First-principles data

We ran PBEsol + Boltzmann transport with electron-phonon scattering on B2 IrAl (remark: the same calculation in r2SCAN missed its lab check on Hall coefficients for a constant mean free path) and found that its ordinary weak-field Hall coefficient at 295 K (negative if electron-like) is 1.95 ×10⁻¹⁰ m³/C and its phonon-limited Hall mobility at 295 K is 60 cm²/(V s). When the O interstitial in Si (minimum-energy configuration at every charge state) is calculated with DFT-r2SCAN, the lowest principal value of the elastic dipole (positive if it expands the crystal) (charge 0) is 2.4 eV, the middle principal value of the elastic dipole (positive if it expands the crystal) (charge 0) is 2.4 eV and the highest principal value of the elastic dipole (positive if it expands the crystal) (charge 0) is 17.7 eV. We ran r2SCAN+rVV10 on a free-standing (100) slab of tetragonal (P42/nmc) Hf₀.₅Zr₀.₅O₂ with 12 cation layers (pristine surface, alternating planes of hafnium and zirconium, indexed using lattice parameters 3.6, 3.6 and 5.2 Å) (remark: not checked against measurements; it may have no barrier to the lower form; only metastable) and found that its mean bond length of O bound to 2 cations (at the face with the higher vacuum level) is 2.06 Å, its mean Bader charge of O bound to 2 cations (at the face with the higher vacuum level) is -1.26 e, its mean bond length of O bound to 3 cations (at the face with the higher vacuum level) is 2.16 Å and its mean Bader charge of O bound to 3 cations (at the face with the higher vacuum level) is -1.31 e. When Mg incorporated on the Si sublattice complexed with As incorporated on the Si sublattice in quartz (SiO₂) [P3₂21] (charge 0, spin 1/2, about C1 symmetry, nucleus: Mg with 4 O at 1.81 to 1.92 Å, part of the defect, 1.9 Å from the atom with the most spin) is calculated with r2SCAN on HSE06 geometries (remark: HSE06, which gave the structure, may spread the hole too far; the isotropic part lacks core polarization), the isotropic ²⁵Mg hyperfine coupling a is 3.98 MHz and the axial ²⁵Mg hyperfine coupling b (A∥ = a + 2b) is 0.14 MHz. We ran DFT-PBEsol on a-Cu₆₅Si₃₅ (melt-quench model) (remark: a learned potential made the glass) and found that its density is 6.74 g/cm³. We ran r2SCAN+rVV10 on Mg and Si co-doped wurtzite AlN (16.7% and 16.7% of cation sites, respectively) ((0001) thin film under +1% biaxial strain, one quasirandom Al₃₂Mg₈Si₈N₄₈ supercell) and found that its density is 3.184 g/cm³, its effective polar phonon frequency (perpendicular to c) is 636 cm-1 and its effective polar phonon frequency (along c) is 594 cm-1. We ran rev-vdW-DF2 on solid Ru(C5Me5)(C10H11) (C10H11 has SMILES [CH2-]C(C)=Cc1ccccc1) (crystalline molecular solid, P21/c symmetry, primitive-cell Z = 4) (remark: this method missed its lab check on differences between like compounds; this functional's sublimation energies depend on the pseudopotentials) and found that its static sublimation energy (no vibrations) is 120.6 kJ/mol, its sublimation enthalpy at 298 K (estimated as the static energy minus 2RT) is 115.7 kJ/mol, its energy to separate the crystal into unrelaxed molecules is 123.0 kJ/mol and its energy change of a free molecule on relaxing from its shape in the crystal is -2.3 kJ/mol. When a brookite (TiO₂)_8 cell with 1 O missing and 1 Be occupying Ti positions (lowest in energy of the arrangements tried, cell shape and volume relaxed) is calculated with DFT-PBEsol (remark: the same calculation in r2SCAN+rVV10 missed its lab check; the brookite cell is partly reconstructed; these methods wrongly put other TiO2 phases below rutile; the brookite cell's phonons weren't tested), the energy relative to the rutile phase is -35.0 meV per formula unit. We ran r2SCAN+rVV10 on boron-doped wurtzite AlN (8.33% of cation sites) with dopants only in alternate basal planes (unstrained Al₄₄B₄N₄₈ supercell) (remark: this method missed its lab check) and found that its optical permittivity perpendicular to c is 4.27 and its optical permittivity along c is 4.44. When the gas-phase ligand exchange WOCl4 + Al(N(CH3)2)3 → WO(N(CH3)2)Cl3 + Al(N(CH3)2)2Cl is calculated with r2SCAN-D4//ωB97X-D3(BJ) (remark: not checked against measurements), the transition-state enthalpy at 298 K (relative to the separated reactants, singlet path, step 2 of 2) is -100.3 kJ/mol. When a Wulff-shaped particle of brookite (Pbca) TiO2 (with water at a chemical potential of -1.0 eV from a free molecule's energy at 0 K, from bulk and surface energies alone) is calculated with r2SCAN+rVV10 (remark: this method missed its lab check; probably wrong, as the bulk phases come out in the wrong order), the equivalent sphere diameter above which it is more stable than the rutile (P42/mnm) phase (at that phase's density) is 24 nm. We ran ωB97M-V/SMD//B3LYP-D4 on the transition state in the aqueous oxidation of the Ge-H bond of Ge(SiH3)3-H (a cluster model of SiGe) by HO2⁻ (3 further explicit waters, etchant at 1 mol/L, one-step oxidation; at this point: Ge-O forms, H-O forms, Ge-H breaks and O-O breaks) (remark: probably too high, as this functional overestimates saddles with a long O-O bond) and found that its Ge-H Wiberg bond order (bond to the leaving group) is 0.60, its intrinsic atomic orbital charge on the central Ge is -0.13 e, its intrinsic atomic orbital charge on the leaving H is 0.11 e and its Ge-O Wiberg bond order (forming bond) is 0.18. We ran harmonic transition-state theory on RPBE//rev-vdW-DF2 on bond scission in adsorbed CH₂CH yielding C₂H₂* + H* on the Ni/Si termination of NiSi(010) (Miller indices for b < a < c) and found that its log10 of the forward rate constant in s⁻¹ (200 °C) is 5.9, its log10 of the forward rate constant in s⁻¹ (300 °C) is 7.1, its log10 of the forward rate constant in s⁻¹ (400 °C) is 8.0 and its log10 of the backward rate constant in s⁻¹ (300 °C, per site at unit coverages) is 6.2. We ran RPBE on r2SCAN geometries on a recoiling Ge atom in Ge [Fd-3m] (bonded to 4 Ge, 144-atom cell at 0 K, kicked along [-1 -0.52 -0.09], 43° from pointing at a bonded neighbour, on a line that passes 1.2 Å from the Ge atom 3.8 Å ahead, one trajectory after a recoil of 17.2 eV) (remark: not checked against measurements) and found that its potential energy over the perfect crystal's (at the trajectory's highest frame) is 12.86 eV. When the reaction Fe(CO)₄(OH₂)(g) + e⁻ → Fe(CO)₄⁻(g) + H₂O⁺(g) + e⁻ is calculated with r2SCAN-D4//ωB97X-D3(BJ) (remark: not checked against measurements; the double hybrid and the other functionals disagree), the thermochemical threshold energy at 0 K is 10.28 eV. When W incorporated on the Si sublattice in beta-SiC (N_defect = 1e20 cm^-3, charge state +2, free-carrier scattering omitted) is calculated with r2SCAN + T-matrix and Boltzmann transport (remark: this method missed its lab check on dopants that give free carriers), the lattice thermal conductivity at 300 K (with only the defect's mass change) is 178 W/(m K). We ran HSE06 + transition-state theory with r2SCAN prefactors on interstitial H in amorphous In-Ga-Zn oxide (In:Ga:Zn = 1:1:4) (156-atom sample no. 2) (remark: a learned potential made the glass; the activation energy is too high, to judge by measurements) and found that its activation energy of the defect's diffusivity (charge +1, 100 to 400 °C) is 1.27 eV and its log10 of the diffusivity's Arrhenius prefactor in cm²/s (charge +1, 100 to 400 °C) is -1.0. When O vacancy in the vicinity of the a-In₃GaZn₂O₈/a-Al₂O₃ interface (d = 4.2 Å from interface 2 into a-Al₂O₃, local coordination 3 × Al) is calculated with DFT-HSE06 (remark: one site in one model), the net spin moment (charge state +1) is 1 μB, the shortest distance across the vacancy, Al-Al (charge state +1) is 2.95 Å and the largest Hirshfeld spin of one atom, on Al (charge state +1) is 0.47 μB. When the aqueous conversion of [WO(C2H2O3)(OH)2(H2O)] (distorted octahedral, singlet, ligand bound by 1 alcohol O and 1 carboxyl O) to [WO2(C2H3O3)(OH)(H2O)] (octahedral, singlet, ligand bound by 1 alcohol OH and 1 carboxyl O, protonated at coordinated alcohol O) (balanced by liquid water; ligand, in any protonation state: glycolate) is calculated with LC-ωPBE-D3(BJ)/SMD//B3LYP-D4 with no outer waters (remark: not checked against measurements), the standard Gibbs energy change at 25 °C is 12.0 kJ/mol. When the H interstitial complexed with an O-on-N antisite defect in sinoite (Si₂N₂O) (charge +1, spin 1/2, about C1 symmetry, nucleus: O with 3 Si at 1.77 to 1.80 Å, part of the defect, 2.9 Å from the atom with the most spin) is calculated with DD-PBE0 on HSE06 geometries (remark: this charge is never the stable one), the isotropic ¹⁷O hyperfine coupling a is -0.04 MHz, the axial ¹⁷O hyperfine coupling b (A∥ = a + 2b) is -0.73 MHz, the quadrupole coupling eQVzz/h of ¹⁷O is 6.56 MHz and the net spin on the atom (in its Voronoi cell) is 0.003 electrons. We ran r2SCAN+rVV10//rev-vdW-DF2 on CHD* on Cu(111) (chd: 1,3-cyclohexadiene) (remark: the same calculation in rev-vdW-DF2 missed its lab check on binding energies) and found that its harmonic free energy of adsorption at 10 Pa (200 °C) is 0.21 eV, its harmonic free energy of adsorption at 10 Pa (300 °C) is 0.45 eV and its harmonic free energy of adsorption at 10 Pa (400 °C) is 0.69 eV. We ran r2SCAN-D4//ωB97X-D3(BJ) on the gas-phase dissociative electron attachment e⁻ + MgMe(NH2) → MgMe + NH2⁻ (remark: not checked against measurements) and found that its thermochemical threshold energy at 0 K is 2.83 eV. When gaseous BMe2(SMe) (name: (methanethiolato)dimethylborane) is calculated with r2SCAN-D4//ωB97X-D3(BJ) (remark: not checked against measurements), the vertical ionization energy is 9.25 eV and the adiabatic ionization energy is 8.76 eV. We ran HSE06-D3(BJ)//r2SCAN+rVV10 on the reaction La* + 3 F* + NH3(g) → La vacancy + LaF3(NH3)(g) at a top La atom (originally bonded to 9 F) on LaF₃(0001) (1.33 nm² supercell) (remark: not checked against measurements) and found that its overall reaction energy per atom removed is 4.92 eV.